Ga2Se3 in I41md by r2SCAN and r2SCAN+rVV10 (remark: signs depend on the cell's orientation) -> ionic contribution to the electro-optic coefficient r33 -0.24 pm/V, ionic contribution to the electro-optic coefficient r13 -0.10 pm/V, ionic contribution to the electro-optic coefficient r51 -0.64 pm/V
Mg3Te4Zn in P-43m, mobile electrons by r2SCAN + SOC -> thermoelectric power (TEP) at 900 K with doping of 1e+18 per cubic centimetre -515 μV K⁻¹, thermoelectric power (TEP) at 900 K with doping of 1e+19 per cubic centimetre -319 μV K⁻¹, thermoelectric power (TEP) at 900 K with doping of 1e+20 per cubic centimetre -146 μV K⁻¹